r2SCAN predicts that La4Os6O19 (I23) has a solar absorptance of an opaque sample of 76 %, a visible light transmission (VLT) through a 10 nm film of 83 % and an interband ε2 averaged over 800–2500 nm of 8.2.
r2SCAN gives Co3InSnS2 (R-3m) a solar absorptance of an opaque sample of 53 %, a visible light transmission (VLT) through a 10 nm film of 33 %, a spectral extent of optical hyperbolicity of 0.00 eV and an interband ε2 averaged over 800–2500 nm of 27.
r2SCAN+rVV10 predicts that ordered InSb0.125As0.875 (F-43m) has a solar absorptance of an opaque sample of 64 %, a visible light transmission (VLT) through a 10 nm film of 33 % and an interband ε2 averaged over 800–2500 nm of 2.6.
r2SCAN+U predicts that Fe2RhO6 (P4_2/mnm) has a solar absorptance of an opaque sample of 61 %, a visible light transmission (VLT) through a 10 nm film of 45 %, a spectral extent of optical hyperbolicity of 0.00 eV and an interband ε2 averaged over 800–2500 nm of 17.